Simulation summary

An interstitial gold atom (Au_i) in monoclinic hafnium oxide (ground-state structure at each charge state q) was studied in HSE06 (remark: not checked against measurements), where its (+3/+1) charge transition level above the VBM at -1.5% hydrostatic volume change equals 2.113 eV, its (+3/+1) charge transition level above the VBM at +1.5% hydrostatic volume change equals 2.167 eV, its (+3/+1) charge transition level above the VBM at -2% biaxial strain in the (001) plane equals 2.122 eV, its (+3/+1) charge transition level above the VBM at +2% biaxial strain in the (001) plane equals 2.182 eV, its Fermi level above EV at which the stable charge state changes between +3 and +1, at -1% strain under uniaxial stress along [100] equals 2.119 eV and its Fermi level above EV at which the stable charge state changes between +3 and +1, at +1% strain under uniaxial stress along [100] equals 2.148 eV.
Niobium incorporated on the aluminum sublattice (Nb_Al) in α-alumina (ground-state structure at each charge state q) was studied in HSE06 (remark: the supercell may bias an open shell's anisotropy; not checked against measurements), where its (+1/0) charge transition level above the VBM at -1.5% hydrostatic volume change equals 4.770 eV, its (+1/0) charge transition level above the VBM at +1.5% hydrostatic volume change equals 4.709 eV, its (+1/0) charge transition level above the VBM at -2% biaxial strain in the (001) plane equals 4.753 eV, its (+1/0) charge transition level above the VBM at +2% biaxial strain in the (001) plane equals 4.504 eV, its (+1/0) charge transition level above the VBM at -1% strain under uniaxial stress along [100], most favorable defect orientation equals 4.758 eV and its (+1/0) charge transition level above the VBM at +1% strain under uniaxial stress along [100], most favorable defect orientation equals 4.712 eV.
A silicon monovacancy adjacent to a carbon monovacancy (V_Si–V_C) in 3C-silicon carbide (ground-state structure at each charge state q) was studied in HSE06 (remark: not checked against measurements), where its (+1/0) charge transition level above the VBM at -1.5% hydrostatic volume change equals 1.079 eV, its (+1/0) charge transition level above the VBM at +1.5% hydrostatic volume change equals 1.160 eV, its charge transition level ε(+1/0) relative to the VBM at -2% biaxial strain in the (001) plane, most favorable defect orientation equals 0.988 eV, its charge transition level ε(+1/0) relative to the VBM at +2% biaxial strain in the (001) plane, most favorable defect orientation equals 1.064 eV, its (+1/0) charge transition level above the VBM at -1% strain under uniaxial stress along [110], most favorable defect orientation equals 1.041 eV and its (+1/0) charge transition level above the VBM at +1% strain under uniaxial stress along [110], most favorable defect orientation equals 1.096 eV.
Within HSE06, an oxygen monovacancy adjacent to fluorine incorporated on the oxygen sublattice (V_O–F_O) in HfSiO4 (hafnium silicate) in I41/amd, #141 (ground-state structure at each charge state q) (remark: its two charges lie on unlike sites or axes; not checked against measurements) is found to have a (+1/-1) charge transition level above the VBM at -1.5% hydrostatic volume change of 5.648 eV, a (+1/-1) charge transition level above the VBM at +1.5% hydrostatic volume change of 5.589 eV, a (+1/-1) charge transition level above the VBM at -2% biaxial strain in the (001) plane of 5.700 eV, a (+1/-1) charge transition level above the VBM at +2% biaxial strain in the (001) plane of 5.519 eV, a (+1/-1) charge transition level above the VBM at -1% strain under uniaxial stress along [100], most favorable defect orientation of 5.650 eV and a (+1/-1) charge transition level above the VBM at +1% strain under uniaxial stress along [100], most favorable defect orientation of 5.604 eV.
P on N's site next to interstitial N in wurtzite GaN in P63mc (in its lowest form at each charge) was studied in HSE06 (remark: not checked against measurements), where its (+1/0) charge transition level above the VBM at -1.5% hydrostatic volume change equals 1.950 eV, its (+1/0) charge transition level above the VBM at +1.5% hydrostatic volume change equals 1.815 eV, its (+1/0) charge transition level above the VBM at -2% biaxial strain in the (001) plane equals 1.871 eV, its (+1/0) charge transition level above the VBM at +2% biaxial strain in the (001) plane equals 1.814 eV, its (+1/0) charge transition level above the VBM at -1% strain under uniaxial stress along [100], most favorable defect orientation equals 1.832 eV and its (+1/0) charge transition level above the VBM at +1% strain under uniaxial stress along [100], most favorable defect orientation equals 1.870 eV.
A vacancy of Mg next to a vacancy of Mg in MgO in Fm-3m (in its lowest form at each charge) was studied in HSE06 (remark: the pair may not be bound; the supercell may bias an open shell's anisotropy; not checked against measurements), where its (-2/-3) charge transition level above the VBM at -1.5% hydrostatic volume change equals 2.084 eV, its (-2/-3) charge transition level above the VBM at +1.5% hydrostatic volume change equals 1.969 eV, its charge transition level ε(-2/-3) relative to the VBM at -2% biaxial strain in the (001) plane, most favorable defect orientation equals 2.045 eV, its charge transition level ε(-2/-3) relative to the VBM at +2% biaxial strain in the (001) plane, most favorable defect orientation equals 1.889 eV, its (-2/-3) charge transition level above the VBM at -1% strain under uniaxial stress along [110], most favorable defect orientation equals 2.041 eV and its (-2/-3) charge transition level above the VBM at +1% strain under uniaxial stress along [110], most favorable defect orientation equals 1.976 eV.
Within HSE06, a zirconium monovacancy adjacent to an oxygen monovacancy (V_Zr–V_O) in monoclinic zirconia (ground-state structure at each charge state q) (remark: the supercell may bias an open shell's anisotropy; its two charges lie on unlike sites or axes; not checked against measurements) is found to have a (-2/-3) charge transition level above the VBM at -1.5% hydrostatic volume change of 5.034 eV, a (-2/-3) charge transition level above the VBM at +1.5% hydrostatic volume change of 4.954 eV, a (-2/-3) charge transition level above the VBM at -2% biaxial strain in the (001) plane of 5.026 eV, a (-2/-3) charge transition level above the VBM at +2% biaxial strain in the (001) plane of 4.962 eV, a Fermi level above EV at which the stable charge state changes between -2 and -3, at -1% strain under uniaxial stress along [100] of 5.037 eV and a Fermi level above EV at which the stable charge state changes between -2 and -3, at +1% strain under uniaxial stress along [100] of 4.926 eV.
An interstitial hydrogen atom adjacent to an interstitial carbon atom (H_i–C_i) in diamond cubic silicon (ground-state structure at each charge state q) was studied in HSE06, where its (+1/0) charge transition level above the VBM at -1.5% hydrostatic volume change equals 0.552 eV, its (+1/0) charge transition level above the VBM at +1.5% hydrostatic volume change equals 0.583 eV, its charge transition level ε(+1/0) relative to the VBM at -2% biaxial strain in the (001) plane, most favorable defect orientation equals 0.411 eV, its charge transition level ε(+1/0) relative to the VBM at +2% biaxial strain in the (001) plane, most favorable defect orientation equals 0.404 eV, its (+1/0) charge transition level above the VBM at -1% strain under uniaxial stress along [110], most favorable defect orientation equals 0.481 eV and its (+1/0) charge transition level above the VBM at +1% strain under uniaxial stress along [110], most favorable defect orientation equals 0.537 eV.
Interstitial C in alpha-quartz SiO2 in P3221 (in its lowest form at each charge) was studied in HSE06 (remark: the supercell may bias an open shell's anisotropy; not checked against measurements), where its (-1/-2) charge transition level above the VBM at -1.5% hydrostatic volume change equals 6.880 eV, its (-1/-2) charge transition level above the VBM at +1.5% hydrostatic volume change equals 6.879 eV, its (-1/-2) charge transition level above the VBM at -2% biaxial strain in the (001) plane equals 6.912 eV, its (-1/-2) charge transition level above the VBM at +2% biaxial strain in the (001) plane equals 6.837 eV, its (-1/-2) charge transition level above the VBM at -1% strain under uniaxial stress along [100], most favorable defect orientation equals 6.891 eV and its (-1/-2) charge transition level above the VBM at +1% strain under uniaxial stress along [100], most favorable defect orientation equals 6.853 eV.
Within HSE06, an interstitial hydrogen atom adjacent to lithium incorporated on the aluminum sublattice (H_i–Li_Al) in wurtzite aluminum nitride in P63mc, #186 (ground-state structure at each charge state q) (remark: not checked against measurements) is found to have a (0/-1) charge transition level above the VBM at -1.5% hydrostatic volume change of 1.058 eV, a (0/-1) charge transition level above the VBM at +1.5% hydrostatic volume change of 1.082 eV, a (0/-1) charge transition level above the VBM at -2% biaxial strain in the (001) plane of 1.253 eV, a (0/-1) charge transition level above the VBM at +2% biaxial strain in the (001) plane of 0.893 eV, a (0/-1) charge transition level above the VBM at -1% strain under uniaxial stress along [100], most favorable defect orientation of 1.120 eV and a (0/-1) charge transition level above the VBM at +1% strain under uniaxial stress along [100], most favorable defect orientation of 1.056 eV.
Interstitial O in InGaZnO4 in P2/m (with its cations ordered, in its lowest form at each charge) was studied in HSE06 (remark: the supercell may bias an open shell's anisotropy; not checked against measurements), where its (+1/0) charge transition level above the VBM at -1.5% hydrostatic volume change equals 0.726 eV, its (+1/0) charge transition level above the VBM at +1.5% hydrostatic volume change equals 0.857 eV, its (+1/0) charge transition level above the VBM at -2% biaxial strain in the (001) plane equals 1.045 eV, its (+1/0) charge transition level above the VBM at +2% biaxial strain in the (001) plane equals 0.572 eV, its Fermi level above EV at which the stable charge state changes between +1 and 0, at -1% strain under uniaxial stress along [100] equals 0.831 eV and its Fermi level above EV at which the stable charge state changes between +1 and 0, at +1% strain under uniaxial stress along [100] equals 0.752 eV.
An interstitial hydrogen atom adjacent to boron incorporated on the silicon sublattice (H_i–B_Si) in β-silicon nitride (ground-state structure at each charge state q) was studied in HSE06 (remark: the pair may not be bound; not checked against measurements), where its (0/-2) charge transition level above the VBM at -1.5% hydrostatic volume change equals 4.117 eV, its (0/-2) charge transition level above the VBM at +1.5% hydrostatic volume change equals 4.090 eV, its (0/-2) charge transition level above the VBM at -1% strain under uniaxial stress along [100], most favorable defect orientation equals 4.120 eV and its (0/-2) charge transition level above the VBM at +1% strain under uniaxial stress along [100], most favorable defect orientation equals 4.093 eV.
Within HSE06, a nitrogen monovacancy adjacent to oxygen incorporated on the nitrogen sublattice (V_N–O_N) in BN (boron nitride) in F-43m, #216 (ground-state structure at each charge state q) (remark: the pair may not be bound; not checked against measurements) is found to have a (+2/0) charge transition level above the VBM at -1.5% hydrostatic volume change of 3.019 eV, a (+2/0) charge transition level above the VBM at +1.5% hydrostatic volume change of 3.059 eV, a charge transition level ε(+2/0) relative to the VBM at -2% biaxial strain in the (001) plane, most favorable defect orientation of 2.823 eV, a charge transition level ε(+2/0) relative to the VBM at +2% biaxial strain in the (001) plane, most favorable defect orientation of 2.871 eV, a (+2/0) charge transition level above the VBM at -1% strain under uniaxial stress along [110], most favorable defect orientation of 2.910 eV and a (+2/0) charge transition level above the VBM at +1% strain under uniaxial stress along [110], most favorable defect orientation of 2.922 eV.
Within HSE06, cobalt incorporated on the gallium sublattice (Co_Ga) in beta-gallium oxide in C2/m, #12 (ground-state structure at each charge state q) (remark: the spin is unsure; the supercell may bias an open shell's anisotropy; a doubtful electronic state; not checked against measurements) is found to have a (+1/0) charge transition level above the VBM at -1.5% hydrostatic volume change of 0.961 eV, a (+1/0) charge transition level above the VBM at +1.5% hydrostatic volume change of 0.924 eV, a (+1/0) charge transition level above the VBM at -2% biaxial strain in the (001) plane of 0.984 eV, a (+1/0) charge transition level above the VBM at +2% biaxial strain in the (001) plane of 0.804 eV, a Fermi level above EV at which the stable charge state changes between +1 and 0, at -1% strain under uniaxial stress along [100] of 0.964 eV and a Fermi level above EV at which the stable charge state changes between +1 and 0, at +1% strain under uniaxial stress along [100] of 0.921 eV.
Within HSE06, an oxygen monovacancy adjacent to an oxygen monovacancy (V_O–V_O) in sinoite (disilicon dinitride oxide) (ground-state structure at each charge state q) (remark: the supercell may bias an open shell's anisotropy; not checked against measurements) is found to have a (0/-1) charge transition level above the VBM at -1.5% hydrostatic volume change of 5.246 eV, a (0/-1) charge transition level above the VBM at +1.5% hydrostatic volume change of 5.157 eV, a (0/-1) charge transition level above the VBM at -2% biaxial strain in the (001) plane of 5.344 eV, a (0/-1) charge transition level above the VBM at +2% biaxial strain in the (001) plane of 5.191 eV, a Fermi level above EV at which the stable charge state changes between 0 and -1, at -1% strain under uniaxial stress along [100] of 5.221 eV and a Fermi level above EV at which the stable charge state changes between 0 and -1, at +1% strain under uniaxial stress along [100] of 5.173 eV.
Within HSE06, an interstitial hydrogen atom adjacent to a monovacancy (H_i–V_C) in cubic diamond (carbon) (ground-state structure at each charge state q) is found to have a (0/-1) charge transition level above the VBM at -1.5% hydrostatic volume change of 2.338 eV, a (0/-1) charge transition level above the VBM at +1.5% hydrostatic volume change of 2.370 eV, a charge transition level ε(0/-1) relative to the VBM at -2% biaxial strain in the (001) plane, most favorable defect orientation of 2.256 eV, a charge transition level ε(0/-1) relative to the VBM at +2% biaxial strain in the (001) plane, most favorable defect orientation of 2.217 eV, a (0/-1) charge transition level above the VBM at -1% strain under uniaxial stress along [110], most favorable defect orientation of 2.311 eV and a (0/-1) charge transition level above the VBM at +1% strain under uniaxial stress along [110], most favorable defect orientation of 2.303 eV.
Within HSE06, an interstitial nitrogen atom (N_i) in HfZrO4 (HZO) in Pc, #7 (ordered alloy, lowest-energy configuration for each charge state) (remark: the same atoms are lower as another defect; not checked against measurements) is found to have a (-1/-3) charge transition level above the VBM at -1.5% hydrostatic volume change of 3.581 eV, a (-1/-3) charge transition level above the VBM at +1.5% hydrostatic volume change of 3.435 eV, a (-1/-3) charge transition level above the VBM at +2% biaxial strain in the (001) plane of 3.411 eV, a Fermi level above EV at which the stable charge state changes between -1 and -3, at -1% strain under uniaxial stress along [100] of 3.496 eV and a Fermi level above EV at which the stable charge state changes between -1 and -3, at +1% strain under uniaxial stress along [100] of 3.512 eV.